Computed values

Formula & Space group & Method & Result \\
\hline
B2NP & Pmn21 & DFT-PBEsol & Voigt–Reuss–Hill shear modulus 205.3 GPa; VRH-averaged elastic modulus E 473.8 GPa; VRH Poisson's ratio 0.154; estimated Vickers hardness (empirical correlation) 31.00 GPa; v$_{L}$ (polycrystal) 12.46 km/s \\
LaRhH6 & R-3m & DFT-HSE06 & elastic stiffness constant C$_{13}$ 36.99 GPa; elastic stiffness constant C$_{33}$ 110.6 GPa; elastic stiffness constant C$_{44}$ 40.84 GPa; VRH Poisson's ratio 0.227; v$_{L}$ (polycrystal) 4.852 km/s; polycrystalline shear wave velocity 2.884 km/s \\
Nb$_{3}$SeS$_{5}$ & R3, no. 146 & r2SCAN+D3(BJ) & min. optical phonon freq. at Γ (imag. as negative) 104.1 cm-1 \\
AgCuIn$_{2}$S$_{4}$ & I$\bar{4}$, no. 82 & DFT-HSE06 & theoretical band gap E$_{g}$ 1.25 eV \\